Computed values

At the GGA-PBE level, Hf2NbV6 [I41/amd] shows a net spin moment of 0.00 μ_B/atom.
According to r2SCAN+rVV10, Li₂Sn₃O₇ [C2/m, No. 12] has a net spin moment of 0.00 μ_B/atom.
At the r2SCAN+U level, K₂WF₇ [P1, No. 1] (remark: the magnetic order is undecided) shows a net spin moment of 0.10 μ_B/atom.
According to r2SCAN+rVV10, Li2SnF6 [R-3] has a net spin moment of 0.00 μ_B/atom.
At the GGA-PBEsol level, Ni₂₂ZnB₆ [Fm-3m, No. 225] shows a net spin moment of 0.00 μ_B/atom.
At the r2SCAN meta-GGA level, Sm₄Mg₁₃Ni₄Cd₃ [Cmmm, No. 65] (remark: 4f moments left out) shows a net spin moment of 0.00 μ_B/atom.
According to HSEsol, BaSr₂TeO₆ [R3, No. 146] has a net spin moment of 0.00 μ_B/atom.
At the r2SCAN meta-GGA level, Ti₂Nb₃Ni₄Ir₁₁ [P4/mmm, No. 123] shows a net spin moment of 0.08 μ_B/atom.
At the r2SCAN+D4 level, BPH₃F₅ [P1, No. 1] shows a net spin moment of 0.00 μ_B/atom.
At the HSE06 hybrid DFT level, BaLu₂ZnO₅ [Pnma, No. 62] shows a net spin moment of 0.00 μ_B/atom.
At the r2SCAN meta-GGA level, η-uranium(VI) oxide shows a net spin moment of 0.00 μ_B/atom.
According to GGA-PBE, Rb₅GaSe₄ [P2₁/m, No. 11] has a net spin moment of 0.00 μ_B/atom.
At the GGA-PBE level, cubic ZrPt₃ shows a net spin moment of 0.00 μ_B/atom.
According to r2SCAN+U, NaV₂O₃ [P1, No. 1] has a net spin moment of 0.00 μ_B/atom.
At the r2SCAN meta-GGA level, U₂VN₃ [Immm, No. 71] (remark: the magnetic order is undecided) shows a net spin moment of 0.00 μ_B/atom.
At the r2SCAN meta-GGA level, ThTi₂N₄ [Fd-3m, No. 227] shows a net spin moment of 0.00 μ_B/atom.
At the r2SCAN meta-GGA level, V₃Mn₄Sb [Im-3m, No. 229] shows a net spin moment of 0.75 μ_B/atom.
At the r2SCAN meta-GGA level, Mg₂RhPb [F-43m, No. 216] shows a net spin moment of 0.00 μ_B/atom.
At the r2SCAN+U level, Sr₂TiReO₆ [P4/mcc, No. 124] shows a net spin moment of 0.00 μ_B/atom.
At the r2SCAN meta-GGA level, CsSr₂TcO₆ [R3, No. 146] shows a net spin moment of 0.00 μ_B/atom.
According to r2SCAN meta-GGA, Sc4Ru7SiAs5 [Amm2] has a net spin moment of 0.00 μ_B/atom.
According to GGA-PBE, Li2B2Se5 [Cmcm] has a net spin moment of 0.00 μ_B/atom.
At the r2SCAN meta-GGA level, ZrGa [I4₁/amd, No. 141] shows a net spin moment of 0.00 μ_B/atom.
According to r2SCAN+rVV10, PbCuI₃ [R-3, No. 148] has a net spin moment of 0.00 μ_B/atom.